Simulation summary

| compound | symmetry | method | remark | result |
|---|---|---|---|---|
| monoclinic BaGaBi$_2$ | C2/c, #15 | r²SCAN+rVV10 | - | E$_f$ -0.59 eV atom⁻¹ |
| orthorhombic Ca$_2$Au$_3$Ga$_2$ | Cmcm, #63 | r²SCAN, for the best-conducting or the mean polarisation | above a zero of ε1 at 2.15 eV that is too damped to count | ħω_p of the lowest plasmon (most conductive polarisation or polarisation average) 11.96 eV |